Simulation summary

Formula, Space group, Case, Functional, Remark, Result
CaF5Zn, #15, "Al_Zn, sublattice concentration 1/4", HSEsol, -, D(E) averaged from about 0.4 eV below to about 0.4 eV above EF 0.255 states/eV per atom
Al2As2InSb, #6, -, HSE06, -, calculated largest Eg near the Fermi energy 0.835 eV; calculated gap between the highest occupied and lowest unoccupied levels 0.835 eV
ordered Mg7In0.5Ga0.5, #123, "Al_Ga, sublattice concentration 1/4", optB88-vdW, doubtful, D(E) averaged from about 0.4 eV below to about 0.4 eV above EF 0.362 states/eV per atom
ZrCo4Ge6, I-42m, -, PBEsol, -, D(E) averaged from about 0.4 eV below to about 0.4 eV above EF 0.564 states/eV per atom